Simulation summary

Task: estimate the HSE06 result for a nearest-neighbor Si_{Al}–Be_{Al} pair in w-AlN (charge +1, spin 1/2, about Cs symmetry, nucleus: Al with 4 N at 1.89 to 1.90 Å, 2.84 Å from the atom with the most spin).
Answer: e²qQ/h of ²⁷Al 1.28 MHz, η 0.09, local spin population from Voronoi analysis -0.003 electrons, s-projected spin magnetization within the atom's PAW sphere 0.001 electrons, net p-electron spin within the atom's projector augmented-wave sphere -0.002 electrons and d contribution to the site's PAW-sphere spin magnetisation -0.001 electrons